At the HSE06 on r2SCAN geometries level, a Zn atom (neighbours O at 1.89, 1.95 and 1.99 Å; nearest metal In at 2.80 Å; 1.53 Å from the defect) at an O vacancy (charge +1; the missing O was bonded to 1 In and 2 Zn; nearest metals Zn at 1.5 Å, In at 2.0 Å, Zn at 2.6 Å, Zn at 3.3 Å and Zn at 3.4 Å) in amorphous oxide with a metal composition of In:Ga:Zn = 2:1:3 (remark: not checked against measurements; a learned potential made the glass; it may ionize in a larger cell; the isotropic part lacks core polarization; this form is never the stable one in HSE06) shows an A_iso(⁶⁷Zn) of 70.6 MHz, a principal ⁶⁷Zn hyperfine coupling constant of smallest magnitude of 62.4 MHz, a ⁶⁷Zn hyperfine principal value (intermediate in magnitude) of 66.6 MHz and a largest-magnitude principal value of the ⁶⁷Zn hyperfine tensor of 82.8 MHz.
According to ωB97X-D3(BJ), gaseous POBr⁻ (doublet, anion of: bromooxophosphorus) has an energy of zero-point vibrations of 0.103 eV.
At the r2SCAN ΔSCF level, an In atom (neighbours O at 2.03, 2.17, 2.20, 2.28 and 2.42 Å; H at 1.80 Å; nearest metal Ga at 2.96 Å; 1.8 Å from the defect) at interstitial H (charge -1; as H on metal; nearest metals In at 1.8 Å, Zn at 1.9 Å, Zn at 2.1 Å, Zn at 2.3 Å and In at 3.2 Å) in InGaZnO4 quenched into the amorphous state at 3 K ps⁻¹ (remark: not checked against measurements; a learned potential made the glass; usually not the lowest form at this charge; includes a lasting rearrangement of the glass; without the cell's charged background, about 0.2 eV higher per unit of positive charge) shows a ΔBE(In 3d) relative to the In mean in the defect-free film of -0.35 eV.
According to PBEsol + Boltzmann transport with a constant mean free path, BaAg2 [P6/mmm, no. 191] (at the r2SCAN equilibrium geometry) (remark: not checked against measurements) has a three-axis average of the transverse orbital MR at a field-mean free path product of 100 T nm of 1.2 %, a three-axis average of the transverse orbital MR at a field-mean free path product of 1000 T nm of 43 %, a longitudinal orbital magnetoresistance Δρ/ρ at Bℓ = 100 T nm, averaged over three axes of 0.75 % and a longitudinal orbital magnetoresistance Δρ/ρ at Bℓ = 1000 T nm, averaged over three axes of 13 %.
At the r2SCAN+rVV10 level, Ge(NMe2)4 adsorbed on hydroxylated α-Al2O3(0001), with 15.3 bridging OH per nm² (coverage 0.73 per nm², intact) (remark: not checked against measurements) shows an adsorbate binding energy E_b (more negative = stronger binding) of -0.99 eV.
According to rev-vdW-DF2//r2SCAN+rVV10, the reaction N-H* + AlEt3 → N-AlEt2* + C2H6 (first ligand exchange) on AlN(10-10), with one NH2 on each top Al and one H on each top N (0.93 nm² cell) (remark: r2SCAN+rVV10 missed its lab check on barriers) has a surface reaction barrier from the adsorbed reactant, E_act of 1.09 eV, a TS energy vs. separated reactants of -0.30 eV and a reverse activation energy from the adsorbed products of 2.03 eV.
At the r2SCAN+rVV10 on r2SCAN geometries level, molybdenum interstitial in amorphous In2O3 (defect charge 0, energetically preferred site of each cell, arithmetic mean over cells) (remark: not checked against measurements; a learned potential made the glass; charge or spin leaves the guest in some cells) shows an E_sol (ref. bulk Mo) of -0.35 eV and a formation energy with μ_Mo set to the energy of an isolated Mo atom of -6.33 eV.
At the transition-state theory on optB88-vdW//r2SCAN+rVV10 level, the reaction MoOCl4 → MoOCl3* + Cl* at a full inhibitor layer of bis(dimethylamino)dimethylsilane (bound by SiMe2(NMe2)2 → SiC4H12N* + C2H6N*; 1.3 per nm²) on bare W(110) (1.48 nm² cell, gas at 10 Pa) (remark: not checked against measurements; from a constrained structure, not a true saddle; other bonds change too; with estimated vibrations) shows a common logarithm of the net per-site reaction rate in s⁻¹ at 250 °C, competition from other reactions ignored of 4.2, a common logarithm of the net per-site reaction rate in s⁻¹ at 400 °C, competition from other reactions ignored of 4.1 and a common logarithm of the net per-site reaction rate in s⁻¹ at 550 °C, competition from other reactions ignored of 4.1.
At the r2SCAN+rVV10//rev-vdW-DF2 level, the reaction Pt(MeCp)(CH2)(CH3)2* → Pt(MeCp)(CH3)2* + CH2* on Pt(111) (remark: the same calculation in rev-vdW-DF2 missed its lab check) shows an activation energy from the adsorbed reactant of 0.20 eV.
According to LC-ωPBE-D3(BJ)/SMD//B3LYP-D4 with no outer waters, the aqueous-phase complex formation step [FeCl2(H2O)4]⁺ + Cl⁻ ⇄ [FeCl3(H2O)3] + H2O (remark: the same calculation in ωB97M-V/SMD missed its lab check; the method's mean absolute error on like measurements is 8.8 log units) has a common logarithm of the equilibrium binding constant at 25 °C of 10.6.
At the ωB97M-V/SMD//B3LYP-D4 with 12 explicit outer waters level, the binding of Br⁻ to [AuBr(H2O)3]²⁺ in aqueous solution to form [AuBr2(H2O)2]⁺ and H2O (remark: this method missed its lab check; the method's mean absolute error on like measurements is 1.8 log units) shows a common logarithm of the equilibrium binding constant at 25 °C of 7.8 and a standard Gibbs energy of reaction (Δ_rG°) at 25 °C of -44.8 kJ/mol.
According to ωB97M-V//r2SCAN+rVV10, the reaction Ni* + 2 F* + 2 HCl(g) → Ni vacancy + NiCl2(g) + 2 HF(g) at a top Ni atom (originally bonded to 5 F) on NiF2(110) slab (periodic surface cell, 1.20 nm² in area) (remark: r2SCAN+rVV10 missed its lab check on which materials etch) has an overall ΔE per removed atom of 4.54 eV.
According to rev-vdW-DF2, a lone fluorine adatom on monolayer MoS2 (remark: not checked against measurements) has an E_ads (vs. isolated atom, negative = bound) of -1.727 eV.
As measured, NiO (R-3m) has an ordered moment of 2 μB (rhombohedral, for Ni, neutron diffraction). According to RPBE//rev-vdW-DF2, NiO [R-3m, no. 166] (remark: open d shells are described poorly without a U; only collinear orders in a small cell were searched) has a net moment m per formula unit of 0.00 Bohr magnetons and a site magnetic moment (max.) of 1.38 Bohr magnetons.
At the r2SCAN+rVV10 level, an unsupported 6-cation-layer ZrO2 (-111) slab cleaved from the monoclinic P21/c phase (bare, doped with 1 Ti for Zr per 44 Å² cell, dopants in the outermost cation layer) (remark: not checked against measurements) shows an avg. effective CN of Ti of 3.1, an average Ti bond length of 1.830 Å, an average Bader charge on the titanium atoms of 2.25 e and a mean Δ(bond vector) far from dopants of 0.00 Å.
According to ωB97M-V/SMD//B3LYP-D4, water attack on cluster-modeled TiO2 (Ti(OH)3-OTi(OH)3) with Ti-O bond rupture in aqueous solution (extra explicit H2O: 3, medium: pure water, reaction: hydrolysis) (remark: this method missed its lab check; the change with temperature is unreliable; the metal has fewer neighbors than in many solids, so may react far more easily than its film; the metal may hold too few waters; ωB97M-V's barriers on metals are below measured ones; forms with a further bridge, which can be much lower, were left out) has a Gibbs free energy of activation ΔG‡ at 80 °C for the greatest climb from the reactants or any previously reached minimum of 56.9 kJ/mol, a log10(k_Eyring/s⁻¹) per bond at 80 °C in pure water of 4.4, a Gibbs free energy of activation ΔG‡ at 160 °C for the greatest climb from the reactants or any previously reached minimum of 72.4 kJ/mol and a log10(k_Eyring/s⁻¹) per bond at 160 °C in pure water of 4.2.
At the r2SCAN-D4//ωB97X-D3(BJ) level, the reaction GeH(NH2)(g) + e⁻ → Ge(NH2)⁺(g) + H(g) + 2e⁻ (remark: not checked against measurements) shows a reaction threshold energy from thermochemistry at 0 K of 9.83 eV.
According to r2SCAN+rVV10, one adsorbed Si atom on an Ta(110) substrate (remark: not checked against measurements) has an E_ads (vs. isolated atom, negative = bound) of -5.776 eV.
According to PBE0-D3(BJ), gaseous Mg(OMe)2 has a molecular dipole moment of 0.00 D, an energy of the highest occupied molecular orbital of -7.08 eV, a calculated E_LUMO − E_HOMO of 5.99 eV, a zero-point vibrational correction of 215.9 kJ/mol, a molar entropy under standard conditions of pressure, 298 K of 360 J/(mol K) and a harmonic frequency of the mode with the highest IR intensity of 1292 cm-1.
At the B2GP-PLYP-D3(BJ)//ωB97X-D3(BJ) level, gas-phase negative ion formation via e⁻ + AlCl(NH3) → Al(NH3) + Cl⁻ (remark: not checked against measurements; a structure keeps a stray imaginary mode) shows a reaction threshold energy from thermochemistry at 0 K of 1.60 eV.
At the rev-vdW-DF2 level, the cyclo-CH(CH3)CH2CH2CH2CH2 adsorption structure on Rh(211) (remark: this method missed its lab check) shows an adsorption energy ΔE_ads (exothermic negative) of -0.84 eV and an energy of formation from CH4(g) and H2(g) of 3.16 eV.
According to DD-PBE0 on HSE06 geometries, N(i) in m-HfO2 (charge +2, spin 1/2, about C1 symmetry, nucleus: Hf with 7 O at 2.02 to 2.24 Å and 1 N at 2.59 Å, 2.59 Å from the atom with the most spin) has a ∫(ρ↑ − ρ↓) dV over the atom's Voronoi cell of 0.001 electrons.
At the PBE0-D3(BJ)/SMD//B3LYP-D4 level, water attack on cluster-modeled SiGe (GeH(SiH3)2-SiH3) with Ge-Si bond rupture in aqueous solution (direct pathway with no adduct intermediate, in pure water, 3 extra water molecules treated explicitly) (remark: this method missed its lab check; the change with temperature is unreliable; ωB97M-V's barriers for Ge and SiGe are far above those from measured etch rates) shows a log10(k_Eyring/s⁻¹) per bond at 80 °C in pure water of -16.9 and a log10(k_Eyring/s⁻¹) per bond at 160 °C in pure water of -12.8.
According to transition-state theory with Eckart tunneling on ωB97M-V//ωB97X-D3(BJ), the gas-phase ligand exchange SiHCl3 + Al(C2H5)3 → SiCl3CH2CH3 + AlH(C2H5)2 (remark: not checked against measurements) has a decadic logarithm of the fraction of reactive collisions in the infinite-pressure limit at 100 °C of -17.4, a decadic logarithm of the fraction of reactive collisions in the infinite-pressure limit at 200 °C of -15.2, a decadic logarithm of the fraction of reactive collisions in the infinite-pressure limit at 300 °C of -13.7 and a decadic logarithm of the fraction of reactive collisions in the infinite-pressure limit at 400 °C of -12.7.
At the PBEsol ΔSCF on r2SCAN geometries level, Ge(i) in zinc-blende SiGe (an ordered alloy, charge +2, atom: Si with 5 Ge at 2.40 to 2.53 Å, 2.5 Å from the defect) (remark: such values missed their lab check; one k-point can split like atoms by about 0.3 eV; the frozen core may make Si's shifts 10 to 20% too large) shows a Si 2p core-electron binding energy shift (ΔCEBE) relative to the pristine lattice of 0.76 eV.
According to PBE0-D3(BJ)//ωB97X-D3(BJ), the reactant complex of the gas-phase abstraction BBr3 + SiCl3 → BBr2 + SiBrCl3 (doublet) (remark: not checked against measurements) has a H − H(separated reactants) at 298 K of -52.1 kJ/mol.
At the r2SCAN+rVV10 level, the reaction [C2H5O]* + Hf(NMe2)4 → NMe2* + [C2H5O]Hf(NMe2)3 (Hf(NMe2)4 = tetrakis(dimethylamido)hafnium) at a full inhibitor layer of ethanol (bound by EtOH + OH* → C2H5O* + H2O; 4.1 per nm²) on non-crystalline TiO2 with 4.1 surface OH groups per square nanometer (1.46 nm² of surface per supercell) (remark: not checked against measurements; one patch of a glass that a learned potential made) shows a ΔE_rxn (separated reactants → separated products) of -0.09 eV.
At the r2SCAN on HSE06 geometries level, V(O) in low quartz (SiO2) (charge +1, spin 1/2, about C1 symmetry, nucleus: Si with 3 O at 1.62 Å, with the most spin) (remark: this charge is never the stable one) shows a ∫(ρ↑ − ρ↓) dV over the atom's Voronoi cell of 0.720 electrons.
At the LAK on r2SCAN geometries level, an O atom (bonded to 2 In, 1 Ga and 1 Zn at 1.99 to 2.15 Å) in amorphous In-Ga-Zn oxide (In:Ga:Zn = 4:2:3) (defect-free, quenched sample 4) (remark: such values missed their lab check; a learned potential made the glass) shows an oxygen-17 quadrupolar coupling C_Q of -1.64 MHz.
At the rev-vdW-DF2 level, W_5/1T-HfS2 (monolayer) (lowest-energy isomer identified, without surface reaction) (remark: the same calculation in r2SCAN+rVV10 missed its lab check; rests on an intact structure that is metastable against reacting with the surface) shows an E_b/n relative to isolated adatoms (positive = attractive) of 0.70 eV, a ΔE for detaching one adatom to infinite separation on the surface of 1.30 eV, a formation energy per metal atom (reference: bulk metal) of 2.92 eV, a cluster binding energy per atom with respect to atoms in vacuum (> 0 if bound) of 5.81 eV and a fragmentation energy into adsorbed clusters of 3 and 2 atoms of 3.41 eV.
According to RPBE ΔSCF on r2SCAN+rVV10 geometries, a B atom (in BBr2; bonded to 2 Br, and to 3 Cu of the surface) of reacted BBr3 (split into BBr2 (on Cu) and Br (on Cu)) on bare Cu(111) (coverage 1.14 per nm²) (remark: its lab check passed, but had no case like this; other products may be lower) has a B 1s BE (vs. E_F, one-point calibration to experiment) of 190.32 eV.
At the scalar-relativistic ωB97M-V level, the isolated neutral F–S diatomic system (lowest state identified, atoms colliding head-on, vs. initial relative kinetic energy) (remark: not checked against measurements) shows a distance of closest approach at 1 eV of 1.225 Å, a distance of closest approach at 3 eV of 1.179 Å, a distance of closest approach at 10 eV of 1.076 Å, a distance of closest approach at 30 eV of 0.934 Å, a distance of closest approach at 100 eV of 0.746 Å and a distance of closest approach at 300 eV of 0.554 Å.